HSE06 hybrid DFT gives MgAl2O4 (P21/c) a computed energy gap of 5.71 eV.
HSE06 hybrid DFT predicts that gamma-Ba4Ta2O9 (P63/m) has a computed energy gap of 5.60 eV.
HSE06 hybrid DFT gives triclinic Ba7La16Cu4CoPt4O40 (P1) a computed energy gap of 3.22 eV.
r2SCAN meta-GGA gives orthorhombic La2FeC (Immm) a computed energy gap of 0.00 eV.
r²SCAN+rVV10 gives monoclinic Ag2Ga2Te3Se (C2) a computed energy gap of 0.77 eV.
r2SCAN meta-GGA gives tetragonal Ba11In6O3 (I4/mcm) a computed energy gap of 0.00 eV.
r²SCAN+rVV10 predicts that tetragonal BaCdSbF (P4/nmm) has a computed energy gap of 0.56 eV.
an optimally tuned hybrid with spin-orbit coupling predicts that monoclinic La2Te4O11 (C2/c) has a computed energy gap of 5.34 eV.